Simulation summary

Calculations on orthorhombic ReMoW2C4 (Amm2, No. 38) with Meep, on r2SCAN yield a wire-grid extinction ratio at 365 nm of 65.4 dB and a wire-grid transmittance at 365 nm of 58 %.

With Meep, on r2SCAN, we obtain for cubic ZrY3O (Pm-3m, No. 221) a wire-grid extinction ratio at 365 nm of 19.5 dB and a wire-grid transmittance at 365 nm of 63 %.

With Meep, on r2SCAN with the gap of HSE06, we obtain for monoclinic Rh3VTaMgSb3 (Cm, No. 8) (gap: HSE06, wavelength: 365, period: 100, width: 30, height: 150) a wire-grid extinction ratio at 365 nm of 53.6 dB and a wire-grid transmittance at 365 nm of 59 %.

Calculations on LiIn3AlGeSb3 (Cm) with Meep, on r2SCAN with the gap of HSE06 yield a wire-grid extinction ratio at 365 nm of 56.7 dB and a wire-grid transmittance at 365 nm of 57 %.

With Meep, on r2SCAN, we obtain for tetragonal Al10Rh3Sr2Si4 (I4/mmm, No. 139) a wire-grid extinction ratio at 365 nm of 31.3 dB and a wire-grid transmittance at 365 nm of 66 %.